First-principles data

| Formula | Case | Method | Remark | Result |
|---|---|---|---|---|
| amorphous SiO2 of ordinary density, built by bond switching | one H2 molecule | transition-state theory on PBE0-D3(BJ) on r2SCAN+rVV10 geometries | the same calculation in r2SCAN+rVV10 missed its lab check on average over such films; the glass is a bond-switching model; uncertain by an order of magnitude or more; this model of silica is too open, and so too permeable; in some cells what the saddle joins is unconfirmed | common logarithm of the infinite-dilution permeability in mol m⁻¹ s⁻¹ Pa⁻¹ at T = 25 °C (median of 5 supercells) -16.5; common logarithm of the infinite-dilution permeability in mol m⁻¹ s⁻¹ Pa⁻¹ at T = 200 °C (median of 5 supercells) -15.2; common logarithm of the infinite-dilution permeability in mol m⁻¹ s⁻¹ Pa⁻¹ at T = 400 °C (median of 5 supercells) -14.5; common logarithm of the infinite-dilution permeability in mol m⁻¹ s⁻¹ Pa⁻¹ at T = 900 °C (median of 5 supercells) -13.7 |
| amorphous SiBCN with 8% H (modelled as Si28B24N54C8H10) | one Ar atom | transition-state theory on r2SCAN+rVV10 | not checked against measurements; the glass is a bond-switching model; uncertain by an order of magnitude or more; a real film may be far more permeable | common logarithm of the infinite-dilution permeability in mol m⁻¹ s⁻¹ Pa⁻¹ at T = 200 °C (median of 5 supercells) -30.6; common logarithm of the infinite-dilution permeability in mol m⁻¹ s⁻¹ Pa⁻¹ at T = 400 °C (median of 5 supercells) -25.7 |
| amorphous SiOCN with 11% H (modelled as Si40O40N18C10H14) | one HCl molecule, at one cell's bottleneck, in a ring of 8 Si, 1 C, 2 N and 5 O atoms, centred 2.19 Å from the nearest atom of the undisturbed glass, closest contact H to H 2.09 Å | transition-state theory on r2SCAN+rVV10 | not checked against measurements; the glass is a bond-switching model; for the intact gas, which may also react with the glass; uncertain by an order of magnitude or more; a real film may be far more permeable | log10 permeability coefficient (mol m⁻¹ s⁻¹ Pa⁻¹) for that cell at 200 °C, dilute gas -20.9; log10 permeability coefficient (mol m⁻¹ s⁻¹ Pa⁻¹) for that cell at 400 °C, dilute gas -19.1 |
| BPSG with an atomic ratio B:P:Si = 3:2:14 (modeled as Si28B6P4O75) | one HF molecule, in the ring of 5 Si, 1 B, 1 P and 7 O atoms forming one cell's bottleneck, centered 2.23 Å from the closest atom of the undeformed glass, with a closest contact of 1.66 Å between H and O | transition-state theory on r2SCAN+rVV10 | not checked against measurements; the glass is a bond-switching model; for the intact gas, which may also react with the glass; uncertain by an order of magnitude or more; a real film may be far more permeable | log10 permeability coefficient (mol m⁻¹ s⁻¹ Pa⁻¹) for that cell at 200 °C, dilute gas -14.0; log10 permeability coefficient (mol m⁻¹ s⁻¹ Pa⁻¹) for that cell at 400 °C, dilute gas -14.3; log10 permeability coefficient (mol m⁻¹ s⁻¹ Pa⁻¹) for that cell at 900 °C, dilute gas -14.5 |
| Si32P4O74 supercell representing PSG with Si/P = 8 | one He atom, diffusion bottleneck of a single cell, in an Si9P1O10 ring, centered 2.14 Å from the closest atom of the guest-free glass, closest contact d(He–O) = 2.33 Å | transition-state theory on r2SCAN+rVV10 | not checked against measurements; the glass is a bond-switching model; uncertain by an order of magnitude or more; a real film may be far more permeable | log10 permeability coefficient (mol m⁻¹ s⁻¹ Pa⁻¹) for that cell at 25 °C, dilute gas -16.7; log10 permeability coefficient (mol m⁻¹ s⁻¹ Pa⁻¹) for that cell at 200 °C, dilute gas -15.3; log10 permeability coefficient (mol m⁻¹ s⁻¹ Pa⁻¹) for that cell at 400 °C, dilute gas -14.6; log10 permeability coefficient (mol m⁻¹ s⁻¹ Pa⁻¹) for that cell at 900 °C, dilute gas -13.8 |
| porous OSG (SiCOH) network of composition Si27C18O45H54 with three Si atoms for every two methyl groups | one Ne atom, single-cell bottleneck, center-to-nearest-atom distance 2.89 Å in the pristine glass, closest approach 2.94 Å between Ne and O | transition-state theory on r2SCAN+rVV10 | not checked against measurements; the glass is a bond-switching model; may be far too high, as there is hardly a barrier; a lower path may be missing; uncertain by an order of magnitude or more; a real film may be far more permeable | log10 permeability coefficient (mol m⁻¹ s⁻¹ Pa⁻¹) for that cell at 25 °C, dilute gas -11.1; log10 permeability coefficient (mol m⁻¹ s⁻¹ Pa⁻¹) for that cell at 200 °C, dilute gas -11.5; log10 permeability coefficient (mol m⁻¹ s⁻¹ Pa⁻¹) for that cell at 400 °C, dilute gas -11.7 |
| amorphous Si42C10O64 cell representing H-free SiOC with 9 at.% C | one H2 molecule, diffusion bottleneck of a single cell, in an Si10C1O9 ring, centered 2.33 Å from the closest atom of the guest-free glass, closest contact d(H–O) = 2.20 Å | transition-state theory on r2SCAN+rVV10 | not checked against measurements; the glass is a bond-switching model; uncertain by an order of magnitude or more; a real film may be far more permeable | log10 permeability coefficient (mol m⁻¹ s⁻¹ Pa⁻¹) for that cell at 25 °C, dilute gas -16.9; log10 permeability coefficient (mol m⁻¹ s⁻¹ Pa⁻¹) for that cell at 200 °C, dilute gas -15.5; log10 permeability coefficient (mol m⁻¹ s⁻¹ Pa⁻¹) for that cell at 400 °C, dilute gas -14.8; log10 permeability coefficient (mol m⁻¹ s⁻¹ Pa⁻¹) for that cell at 900 °C, dilute gas -13.9 |
| fluorinated silicate glass (SiOF) containing 7 at.% F (Si36F8O68 cell) | one Ne atom | transition-state theory on r2SCAN+rVV10 | not checked against measurements; the glass is a bond-switching model; uncertain by an order of magnitude or more; a real film may be far more permeable; in some cells the top is approximate, as no saddle converged | common logarithm of the infinite-dilution permeability in mol m⁻¹ s⁻¹ Pa⁻¹ at T = 25 °C (median of 5 supercells) -16.6; common logarithm of the infinite-dilution permeability in mol m⁻¹ s⁻¹ Pa⁻¹ at T = 200 °C (median of 5 supercells) -15.5; common logarithm of the infinite-dilution permeability in mol m⁻¹ s⁻¹ Pa⁻¹ at T = 400 °C (median of 5 supercells) -14.9; common logarithm of the infinite-dilution permeability in mol m⁻¹ s⁻¹ Pa⁻¹ at T = 900 °C (median of 5 supercells) -14.2 |
| organosilicate glass (SiCOH) with CH2 as a quarter of its bridges (modelled as Si32C16O48H32) | one Kr atom | transition-state theory on r2SCAN+rVV10 | not checked against measurements; the glass is a bond-switching model; may hold only below about 10^5 Pa; uncertain by an order of magnitude or more; a real film may be far more permeable | common logarithm of the infinite-dilution permeability in mol m⁻¹ s⁻¹ Pa⁻¹ at T = 25 °C (median of 5 supercells) -29.7 |
| hydrogenated amorphous carbon with 36 atomic percent hydrogen (simulated as C96H54) | one NO molecule | transition-state theory on r2SCAN+rVV10 | not checked against measurements; the glass is a bond-switching model; the search can miss sites where the gas takes an electron or reacts; may hold only below about 10^5 Pa; uncertain by an order of magnitude or more; a real film may be far more permeable; in some cells a lower path may be missing, or the barrier is only a lower bound for its path, or the gas reacts beyond the saddle | common logarithm of the infinite-dilution permeability in mol m⁻¹ s⁻¹ Pa⁻¹ at T = 25 °C (median of 5 supercells) -36.9 |
| organosilicate glass (SiCOH) with one methyl group to each Si (modelled as Si22C22O33H66) | one HF molecule, at one cell's bottleneck, centred 1.32 Å from the nearest atom of the undisturbed glass, closest contact H to O 1.54 Å | transition-state theory on r2SCAN+rVV10 | not checked against measurements; the glass is a bond-switching model; a lower path may be missing; uncertain by an order of magnitude or more; a real film may be far more permeable | log10 permeability coefficient (mol m⁻¹ s⁻¹ Pa⁻¹) for that cell at 200 °C, dilute gas -13.7; log10 permeability coefficient (mol m⁻¹ s⁻¹ Pa⁻¹) for that cell at 400 °C, dilute gas -14.1 |
| hydrogenated amorphous silicon carbonitride (SiCN:H) with 21% H (modelled as Si46N32C26H28) | one N2 molecule | transition-state theory on rev-vdW-DF2 on r2SCAN+rVV10 geometries | not checked against measurements; the glass is a bond-switching model; for the intact gas, which may also react with the glass; may be too low, as a cell with no path isn't counted; uncertain by an order of magnitude or more; a real film may be far more permeable; in some cells the gas only turns or shifts at the saddle, or the gas is partly an ion, which semilocal DFT favours, or the top is approximate, as no saddle converged | common logarithm of the infinite-dilution permeability in mol m⁻¹ s⁻¹ Pa⁻¹ at T = 25 °C (median of 4 supercells) -52.7; common logarithm of the infinite-dilution permeability in mol m⁻¹ s⁻¹ Pa⁻¹ at T = 200 °C (median of 4 supercells) -38.9; common logarithm of the infinite-dilution permeability in mol m⁻¹ s⁻¹ Pa⁻¹ at T = 400 °C (median of 4 supercells) -31.9 |